Simulation summary

[DFT-PBEsol] RbSrCO3F, (11-20)-oriented slab, approx. thickness 8 Å, Se instead of the outermost O: avg. NN distance rNN = 1.887 Å, separation of the outermost nuclei along the surface normal = 8.829 Å, distance from a substituent to the closest unsubstituted atom of the slab = 1.883 Å